Q: What does PBEsol give for the band of the bend of OH bonded to Ga and Mo (one mode per cell) at the reacting site before the step O-MoO2Cl* + H2O → O-MoO2(OH)* + HCl (earlier: MoO2Cl2 binds at O-H and loses Cl as HCl) on amorphous InGaZnO₄ surface model (OH coverage = 6.9 nm⁻²) (cell area 1.2 nm²) (remark: such values missed their lab check in r2SCAN+rVV10; one small patch, and a learned potential made the glass)?
A: The band position (harmonic approximation) is 865 cm-1.

Task: estimate the PBEsol result for the band of the O-H stretch of weakly hydrogen-bonded OH bonded to Si (the 2nd highest in wavenumber of 3 such; 2 modes per cell) at the reacting site after the step O-H* + HfCp2Cl2 → O-Hf(C5H5)2Cl* + HCl on hydroxylated (101) face of α-cristobalite SiO₂ with 4.9 OH nm⁻² present as single silanols (cell area 1.6 nm²) (remark: such values missed their lab check in r2SCAN+rVV10; the product may have lower forms).
Answer: harmonic band position averaged over modes with intensities as weights 3572 cm-1

Task: estimate the r²SCAN+rVV10 result for a gain peak (mostly the scissor of NH2 bonded to Hf and Si) in the infrared difference spectrum (after less before, reacting groups only, field normal to the surface, 20 cm-1 line width) of the step N-H* + HfCl4 → N-HfCl3* + HCl on β-phase Si₃N₄ (101̄0) surface with areal densities of 4.5 NH₂/nm² and 4.5 NH/nm² (cell area 1.3 nm²) (remark: such values missed their lab check in r2SCAN+rVV10; the product may have lower forms).
Answer: band position (harmonic approximation) 1604 cm-1

Task: estimate the PBEsol result for the band of the scissor of CH2 bonded to C and three Mo (one mode per cell) at the reacting site before the step Et* + H* → C2H6 (earlier: C2H6 dissociates at a bond to H) on bare Mo(110) (1.1 nm² cell) (remark: such values missed their lab check in r2SCAN+rVV10).
Answer: band position (harmonic approximation) 1260 cm-1

Task: estimate the r²SCAN+rVV10 result for a gain peak (mostly the O-H stretch of OH bonded to Al) in the infrared difference spectrum (after less before, reacting groups only, field normal to the surface, 20 cm-1 line width) of the step O-H* + HfCl4 → O-HfCl3* + HCl on hydroxylated α-Al₂O₃(11̄02) surface with 4.1 terminal and 4.1 bridging OH groups per nm² (cell area 1.2 nm²) (remark: such values missed their lab check in r2SCAN+rVV10; the product may have lower forms).
Answer: band position (harmonic approximation) 3876 cm-1

Q: What does RPBE at r²SCAN's lattice give for As on N's site next to P on N's site in wurtzite GaN in P63mc (charge 0, C1 symmetry, local vibrational mode: the 2nd highest of 3, in a phonon gap) (remark: its lab check passed, but had no case like this)?
A: The harmonic wavenumber ν̃ is 475 cm-1.

Q: What does r²SCAN+rVV10 give for the band of the Si-O stretch of O bonded to Hf and Si (mixed with the bend of OH bonded to Si; one mode per cell) at the reacting site after the step O-H* + HfCl4 → O-HfCl3* + HCl on Si(111), with one OH on each top Si atom (1.2 nm² cell) (remark: an idealized termination; the product may have lower forms)?
A: The band position (harmonic approximation) is 940 cm-1.

Task: estimate the RPBE at r²SCAN's lattice result for tantalum on the hafnium site neighboring a hydrogen interstitial in o-hafnia in Pca2₁, orthorhombic (charge 0, C1 symmetry, local vibrational mode: the 2nd highest of 3).
Answer: harmonic wavenumber ν̃ 1269 cm-1